Computed values

With PBEsol, we obtain for Na₂CaI₄ [#12] an average nearest-neighbor distance at the 8-coordinate Na site of 3.375 Å.
Calculations on NaIBr [#8] with PBEsol yield an average nearest-neighbor distance at the 8-coordinate Na site of 3.331 Å.